First-principles data

The reaction GeH2(g) → GeH2* (addition to dangling bonds; the Ge atom bridges the two sites) at the two atoms of one dimer (bare Si and bare Si) on (2×1)-reconstructed Si(001) slab with the remaining surface sites capped by Cl atoms (2.36 nm² surface cell) was studied in r²SCAN+rVV10, where its change in the cell's outward dipole (with the products adsorbed, from the surface before the step) equals 0.20 e Å.